DFT results

a (112̄2) GB in ruthenium decorated with S in void 1 and missing both its loosely packed and its tightly packed Ru atom was studied in r2SCAN (VASP, on a learned potential's structure, cutoff ev: 450, mesh ang: 32, semicore: True), where its grain boundary segregation energy per defect equals -1.66 eV.

Within r2SCAN (VASP, relaxed, k points: 4), a-Ti₀.₅₀(Si,Ge)0.50/Si₀.₅Ge₀.₅ interface model 22 with As_Ge in plane 5 (site 3, first shell of 2 Ge and 2 Si) is found to have an E_seg relative to the bulk of -0.34 eV, a change in electron Schottky barrier height of -0.733 eV and a dopant-induced volume change of 0.694 Å3.

Within BEEF-vdW (VASP, free layers: 2, k points: 12, layers: 4), O on a monolayer Pt skin over a Cu interlayer on Pt(111) is found to have an E_ads(O) at 1/4 ML of -0.72 eV.